We ran optB86b-vdW on cadmium cyanamide (R-3m) (-1.5% uniaxial deformation along [11-20]) and found that its E_strained − E_unstrained is 0.895 meV atom⁻¹ and its stress along the uniaxial loading direction (positive for tension) is -1.216 GPa.
We ran rigid-ion Morse (force field) on ordered Mg0.5Zn0.5O (Pmmn) ((100) biaxial strain, ε = +1%) and found that its E_strained − E_unstrained is 2.049 meV atom⁻¹ and its ⟨σ∥⟩ (tension positive) is 3.482 GPa.
When Cu2SnTe3 (Imm2) (+3% biaxial strain in the (010) plane) is calculated with hybrid DFT (HSE06), the E_strained − E_unstrained is 14.78 meV atom⁻¹ and the ⟨σ∥⟩ (tension positive) is 2.612 GPa.
We ran MACE-MPA-0 (machine-learned potential) on B2AsN (P-4m2) (+1.5% biaxial strain in the (001) plane) (remark: doubtful: it relaxed to a cell whose proportions differ from the given one's by over 8%) and found that its E_strained − E_unstrained is 3.330 meV atom⁻¹ and its ⟨σ∥⟩ (tension positive) is 3.714 GPa.